## PdFe4Ti5 (space group P4/mmm)
r²SCAN results
occupation n_3d per Ti atom: 2.9
mean energy of the filled titanium 3d states measured from the Fermi level: -2.07 eV
occupation n_3d per Fe atom: 6.9
mean energy of the filled iron 3d states measured from the Fermi level: -2.06 eV
occupation n_4d per Pd atom: 9.2
mean energy of the filled palladium 4d states measured from the Fermi level: -4.00 eV

## SnGa3Pt12 (space group P4/mmm)
r²SCAN results
occupation n_5s per Sn atom: 1.5
mean energy of the filled tin 5s states measured from the Fermi level: -7.86 eV
occupation n_5p per Sn atom: 2.5
mean energy of the filled tin 5p states measured from the Fermi level: -5.28 eV

## ZnAuAg14 (space group Amm2)
r²SCAN results
occupation n_4d per Ag atom: 9.9
mean energy of the filled silver 4d states measured from the Fermi level: -4.82 eV
occupation n_5d per Au atom: 9.8
mean energy of the filled gold 5d states measured from the Fermi level: -4.50 eV
occupation n_3d per Zn atom: 10
mean energy of the filled zinc 3d states measured from the Fermi level: -7.65 eV

## Ga5Co2Sc4 (space group P2/m)
r²SCAN results
occupation n_3d per Sc atom: 1.9
mean energy of the filled scandium 3d states measured from the Fermi level: -1.90 eV
occupation n_3d per Co atom: 7.8
mean energy of the filled cobalt 3d states measured from the Fermi level: -2.03 eV
occupation n_4s per Ga atom: 1.2
mean energy of the filled gallium 4s states measured from the Fermi level: -6.39 eV

## Ba4YMo3O12 (space group Immm)
r²SCAN+U results
occupation n_5p per Ba atom: 5.9
barium 5p band centre (filled states only, valence band top at zero): -12.26 eV
occupation n_4d per Y atom: 1.3
yttrium 4d band centre (filled states only, valence band top at zero): -4.00 eV
occupation n_4d per Mo atom: 3.7
molybdenum 4d band centre (filled states only, valence band top at zero): -4.31 eV

## Zn4CoY5 (space group P4/mmm)
r²SCAN results
occupation n_4d per Y atom: 2.5
mean energy of the filled yttrium 4d states measured from the Fermi level: -1.70 eV
occupation n_3d per Co atom: 7.8
mean energy of the filled cobalt 3d states measured from the Fermi level: -1.85 eV
occupation n_3d per Zn atom: 9.9
mean energy of the filled zinc 3d states measured from the Fermi level: -7.19 eV

## AgBa6I5 (space group C2/m)
r²SCAN+rVV10 results
occupation n_4d per Ag atom: 9.9
mean energy of the filled silver 4d states measured from the Fermi level: -4.92 eV
occupation n_5p per Ba atom: 6.0
mean energy of the filled barium 5p states measured from the Fermi level: -15.02 eV
occupation n_5p per I atom: 5.7
mean energy of the filled iodine 5p states measured from the Fermi level: -5.54 eV

## SnCu2Y2Ge (space group P3m1)
r²SCAN results
occupation n_5p per Sn atom: 3.3
mean energy of the filled tin 5p states measured from the Fermi level: -2.75 eV
occupation n_4s per Ge atom: 1.4
mean energy of the filled germanium 4s states measured from the Fermi level: -9.15 eV
occupation n_4p per Ge atom: 3.3
mean energy of the filled germanium 4p states measured from the Fermi level: -2.94 eV